First-principles data

Calculations on PbCaSr₂Te₄ (No. 10) with PET-OMat-S (machine-learned potential) yield an energy of formation of -1.38 eV per atom.
Calculations on Al₃CuIrAg (No. 10) with DFT (PBEsol) yield an energy of formation of -0.28 eV per atom.
Calculations on KLiCdTe2 (P3m1) with DFT-LDA (remark: doubtful: it includes the strain energy of another functional's geometry) yield an energy of formation of -0.81 eV per atom.
Calculations on Nb₂W₂Te₅Se₃ (No. 6) with rVV10 yield an energy of formation of -0.32 eV per atom.
Calculations on Al₅N₂P₃ (No. 160) with r2SCAN meta-GGA yield an energy of formation of -0.74 eV per atom.
Calculations on AgTeF6 (Fm-3m) with r2SCAN+rVV10 (remark: doubtful: it includes the strain energy of another functional's geometry) yield an energy of formation of -1.90 eV per atom.
Calculations on AuMgKSe₂ (No. 13) with optB86b-vdW yield an energy of formation of -0.95 eV per atom.
Calculations on HgZnAg₈Ba₂ (No. 187) with r2SCAN meta-GGA yield an energy of formation of -0.19 eV per atom.
With MACE-MPA-0 (machine-learned potential), we obtain for W₃Mo₂Ta (No. 123) an energy of formation of -0.07 eV per atom.
With HSE06 hybrid DFT, we obtain for AlMg₂Hg₃Y₃La₃ (No. 44) an energy of formation of -0.42 eV per atom.
Calculations on MgK₂Cl₂I₂ (No. 139) with HSE06 hybrid DFT yield an energy of formation of -1.81 eV per atom.
Calculations on Sn₄SeS₃ (No. 8) with LAK (remark: doubtful: it includes the strain energy of another functional's geometry) yield an energy of formation of -0.42 eV per atom.
Calculations on CuTiZr₂ (No. 123) with PET-MAD-S 1.6 (machine-learned potential) (remark: doubtful: it relaxed to a cell whose proportions differ from the given one's by over 8%) yield an energy of formation of -0.05 eV per atom.
Calculations on Zn₃Mg₃S₂Te₄ (No. 1) with r2SCAN meta-GGA yield an energy of formation of -0.92 eV per atom.
With DFT-LDA, we obtain for KClF₆ (No. 148) an energy of formation of -1.48 eV per atom.
With PET-MAD-S 1.6 (machine-learned potential), we obtain for Cd4S2SeTe (R3m) an energy of formation of -0.72 eV per atom.
Calculations on Ga₅InP₃As₃ (No. 156) with r2SCAN meta-GGA yield an energy of formation of -0.44 eV per atom.
With BLYP, we obtain for Al₆RhBa (No. 123) (remark: doubtful: it includes the strain energy of another functional's geometry) an energy of formation of -0.55 eV per atom.
Calculations on MgCaSbCl (No. 166) with vdW-DF3-opt1 yield an energy of formation of -1.47 eV per atom.
Calculations on ZnMg₅ (No. 189) with vdW-DF3-opt1 yield an energy of formation of 0.00 eV per atom.
With r2SCAN+rVV10, we obtain for Co₃PtSi₄ (No. 146) (remark: doubtful: it includes the strain energy of another functional's geometry) an energy of formation of -0.43 eV per atom.
With DFT (PBEsol), we obtain for MoMgN₂ (No. 186) an energy of formation of -0.70 eV per atom.
Calculations on HfZn₂SiO₆ (No. 146) with SevenNet-l3i5+D3(BJ) (machine-learned potential) yield an energy of formation of -2.41 eV per atom.
With HSE06 hybrid DFT, we obtain for Sc₃Na₂RbS₆ (No. 8) an energy of formation of -1.89 eV per atom.